Al3Co2 (space group R-3m), (10-11) surface plane, 7.1 Å thick by r²SCAN+rVV10 → magnetic moment 0.55 μB per atom
CoCdMgAs2O8 (space group P1) by HSEsol → magnetic moment 0.23 μB per atom
Ni4CoFe5 (space group P4/m), (101) surface plane, 8.9 Å thick by DFT (PBEsol) → magnetic moment 1.78 μB per atom
FeCuCa2O3S (space group P4/nmm), (100) surface plane, 9.4 Å thick by r2SCAN meta-GGA → magnetic moment 0.59 μB per atom
LiRaFeF6 (space group P312), (11-20) surface, 10.6 Å film by HSE06 hybrid DFT → magnetic moment 0.56 μB per atom
ordered AmAs0.5P0.5 (space group P4/mmm) by DFT (PBEsol) → magnetic moment 3.00 μB per atom
CuNi3Fe2 (space group P4/mmm) by HSE06 hybrid DFT → magnetic moment 1.37 μB per atom
Mn3Sb, (111) film, about 9 Å thick, with Rh for the outermost Mn by DFT-LDA → magnetic moment 0.84 μB per atom
AlMn2Si (space group P4/mmm), (110) surface plane, 4.1 Å thick by DFT (PBEsol) → magnetic moment 1.21 μB per atom
Fe2Pd3Ni (space group C2/m), (100) surface, 15.8 Å film by HSE06 hybrid DFT → magnetic moment 1.45 μB per atom
PdNiCs2C4N4Br2 (space group I4/mmm) by PBEsol+SOC → magnetic moment 0.14 μB per atom
Ni2Co5, slab model of the (001) surface, t_film ≈ 11 Å, surface ∥ parent {210}_cubic by DFT (PBEsol) → magnetic moment 1.41 μB per atom
CoNb (space group P63/mmc), (10-10) surface plane, 4.3 Å thick by PBEsol+SOC → magnetic moment 0.48 μB per atom
NiCu2GeS4 (space group Fmm2) by optPBE-vdW (remark: doubtful) → magnetic moment 0.08 μB per atom
Ni4Pt5 (space group C2/m), (001) surface plane, 15.1 Å thick by DFT (PBEsol) → magnetic moment 0.43 μB per atom
Ni7Pd5 (space group Cmmm) by r2SCAN meta-GGA → magnetic moment 0.61 μB per atom
Pt2MnTa (space group I4/mmm), (100) surface plane, 5.8 Å thick by BEEF-vdW → magnetic moment 0.84 μB per atom
Mn2FeAl3 (space group P4/mmm), (110) surface, 4.0 Å film by DFT (PBEsol) → magnetic moment 1.31 μB per atom
Fe5B2Ga (space group I4/mcm) by DFT (PBEsol) → magnetic moment 1.12 μB per atom
CoWGe (space group P-62m), (10-10) surface plane, 20.7 Å thick by HSE12s (remark: doubtful: the cells may be in different spin or electronic states, so their differences needn't come from the stated change) → magnetic moment 0.58 μB per atom
Zn2Pu (space group Fd-3m) by TM → magnetic moment 1.81 μB per atom
Al2Ti6C (space group Fm-3m) by PBEsol+SOC → magnetic moment 0.22 μB per atom
YMoO4 (space group I41/amd) by DFT (PBEsol) → magnetic moment 0.16 μB per atom
Zn2Fe (space group I41/amd), (001) surface plane, 21.8 Å thick by HSEsol → magnetic moment 0.91 μB per atom